| Crystal | Symmetry | System | Method | Theoretical bandgap [eV] |
|---|---|---|---|---|
| Cu5Ge | R32 | - | HSEsol | 0.00 |
| Cu2CdSiSeTe3 | Cm | -3% uniaxial strain along [100] | HSE | 1.29 |
| ZnSc2GeN4 | I-4 | on the lattice of ZnSc2SnN4 | mBJ | 3.62 |
| Al2Tl2SSe3 | P3m1 | - | MS2 | 0.00 |
| Ba2ScTiO6 | Fm-3m | - | OFR2 | 0.00 |
| BeZnTeS | Cm | - | HLE17 | 2.55 |
| ordered Rb0.8K0.2H | R-3m | -3% biaxial strain in the (0001) plane | HSE | 3.86 |
| CoPt8 | I4/mmm | at 10 GPa | LDA (VWN) | 0.00 |